Simulation summary

formula	space group	method	smallest nickel–nickel separation d_min [angstrom]	smallest rhodium–rhodium separation d_min [angstrom]
Ni4Rh intermetallic	I4/mmm	r2SCAN meta-GGA	2.45	2.55